Pb3F5I (Cmc21), at 4.5 GPa; DFT (PBEsol); d_max from Pb to its first coordination shell: 2.938 Å; (V − V0)/V0: -8.201 %